A surface Cu atom (bonded to H and O; 0.8 Å below the adsorbate-free surface's top heavy atom) beside reacted SiH3(NiPr2) (split into C6H16NSi (on Cu and O) and H (on Cu)) on bare Cu2O(111) (coverage 0.81 per nm²) was studied in r2SCAN ΔSCF on r2SCAN+rVV10 geometries (remark: its lab check passed, but had no case like this; another termination may be more stable; the surface is metastable, as it has a lower form; includes a rearrangement of the slab; other products may be lower; less sure for a transition metal in a compound), where its core-level Cu 2p3/2 binding-energy shift (relative to the substrate's own line) equals 0.51 eV, its initial-state part of the Cu 2p3/2 shift (relative to the substrate's own line) equals 0.09 eV and its final-state (screening) part of the Cu 2p3/2 shift (relative to the substrate's own line) equals 0.42 eV.